Ba₃Bi₂O₈ [R3̄m] by r2SCAN -> bulk modulus B 67 GPa
Th₂CmO₆ [P3̄m1] by r2SCAN -> partial DOS of Th 6d states at E_F per eV and Th atom 0.010, partial DOS of Th 5f states at E_F per eV and Th atom 0.014, curium 6d projected DOS at the Fermi energy per eV per curium atom 0.027, curium 5f projected DOS at the Fermi energy per eV per curium atom 0.65, partial DOS of O 2p states at E_F per eV and O atom 0.16
Ba₃Ga₂Al₃ [P6₃/mmc] by r2SCAN -> bulk modulus B 39 GPa
SrCa₅Ag₆ [P2/m] by r2SCAN -> average QTAIM atomic volume of Sr 20.4 Å^3, average QTAIM atomic volume of Ca 15.3 Å^3, average QTAIM atomic volume of Ag 35.4 Å^3
NaSc3(H2PO3)6(HPO3)2 [P-1] by r2SCAN -> bulk modulus B 30 GPa
CuMg₇O₈ [P4/mmm] by r2SCAN -> d ln M/d ln V 0.32, bulk modulus 170 GPa
KSr₃BiO₆ [R3̄c] by r²SCAN shifted to the HSE06 gap -> n_∞ 1.92, electronic part of the relative permittivity (ε_el) 3.69, real refractive index (589 nm) 1.98, long-wavelength refractive-index anisotropy 0.033, birefringence (λ = 589 nm) 0.043, Abbe number 20
CuHgUI₆ [C2] by r²SCAN+rVV10 -> DOS at the Fermi level 0.17 per eV per atom